{"formula": "In4BiP3", "sg": "I4mm, #107", "xc": "GGA-PBE", "mixing enthalpy with respect to P4/nmm InBi and P4/nmm InP [meV atom⁻¹]": 40.13}